Within PET-OMAD-S (machine-learned potential), ordered Cd$_{0.5}$Hg$_{0.5}$Te (I$\bar{4}$2d) is found to have a κ$_l$,avg (300 K) of 1.100 W m-1 K-1, a κ$_L$ perpendicular to c at 300 K of 1.134 W m-1 K-1, a lattice thermal conductivity in the c direction at 300 K of 1.031 W m-1 K-1 and an isotopically pure lattice thermal conductivity κ$_{pure}$ at 300 K, averaged over x, y and z of 1.102 W m-1 K-1.

Within PBEsol, zinc-blende GaSb (F-43m) is found to have a κ$_l$,avg (300 K) of 33.42 W m-1 K-1 and an isotopically pure lattice thermal conductivity κ$_{pure}$ at 300 K, averaged over x, y and z of 34.36 W m-1 K-1. When GaSb (F-43m) is measured, the thermal conductivity is 0.35 W/(cm K) (cubic, 298 K).

Within PET-OMAD-S (machine-learned potential), ordered Si$_{0.5}$Sn$_{0.5}$ (R3m) is found to have a κ$_l$,avg (300 K) of 32.46 W m-1 K-1, a κ$_L$ perpendicular to c at 300 K of 34.49 W m-1 K-1, a lattice thermal conductivity in the c direction at 300 K of 28.41 W m-1 K-1 and an isotopically pure lattice thermal conductivity κ$_{pure}$ at 300 K, averaged over x, y and z of 38.12 W m-1 K-1.

LiBeAs (P63mc) was studied in r²SCAN, where its κ$_l$,avg (300 K) equals 9.127 W m-1 K-1, its κ$_L$ perpendicular to c at 300 K equals 9.408 W m-1 K-1, its lattice thermal conductivity in the c direction at 300 K equals 8.566 W m-1 K-1 and its isotopically pure lattice thermal conductivity κ$_{pure}$ at 300 K, averaged over x, y and z equals 9.186 W m-1 K-1.

Si2N2O (Cmc21) (+1.6% biaxial strain in the (100) plane) was studied in PET-MAD-S 1.6 (machine-learned potential), where its κ$_l$,avg (300 K) equals 74.83 W m-1 K-1 and its isotopically pure lattice thermal conductivity κ$_{pure}$ at 300 K, averaged over x, y and z equals 76.09 W m-1 K-1.

Within PET-OMat-S (machine-learned potential), Mg3N2 (R-3c) (at 4 GPa) is found to have a κ$_l$,avg (300 K) of 13.17 W m-1 K-1, a κ$_L$ perpendicular to c at 300 K of 12.63 W m-1 K-1, a lattice thermal conductivity in the c direction at 300 K of 14.25 W m-1 K-1 and an isotopically pure lattice thermal conductivity κ$_{pure}$ at 300 K, averaged over x, y and z of 13.63 W m-1 K-1.

AgZn2InS4 (I-42m) was studied in r²SCAN (remark: doubtful), where its κ$_l$,avg (300 K) equals 3.963 W m-1 K-1, its κ$_L$ perpendicular to c at 300 K equals 4.021 W m-1 K-1 and its isotopically pure lattice thermal conductivity κ$_{pure}$ at 300 K, averaged over x, y and z equals 4.014 W m-1 K-1.

In$_3$As$_2$Sb (Imm2) was studied in PET-MAD-S 1.6 (machine-learned potential), where its κ$_l$,avg (300 K) equals 11.94 W m-1 K-1 and its isotopically pure lattice thermal conductivity κ$_{pure}$ at 300 K, averaged over x, y and z equals 11.97 W m-1 K-1.